Simulation summary

Task: estimate the r2SCAN molecular dynamics result for the recoil ejection of OH from the surface of HBr-modified monoclinic HfO₂(-111) (0.8 HBr/nm², starting from the bare surface) (outward momentum normal to the surface imparted to the entire OH moiety, attached via 2 O–Hf bonds with its O lying 1.11 Å beneath the topmost atom, 1.31 nm² simulation cell, 0 K) (remark: not checked against measurements; the threshold for a recoil of one of its atoms alone could be quite different).
Answer: threshold recoil energy 7.30 eV and ratio of the threshold recoil energy to the frozen-atom removal energy 1.13